r2SCAN meta-GGA gives the N₂ interstitial in amorphous Ga₂O₃ (q = 0, uncoordinated N₂ molecule, no metal bonded to either N) (remark: a learned potential made the glass) a nitrogen–nitrogen bond length of 1.093 Å, a harmonic wavenumber of the highest localised defect vibration (host immobilised) of 2402 cm^-1 and a mean Bader charge on those nitrogen atoms of -0.03 e.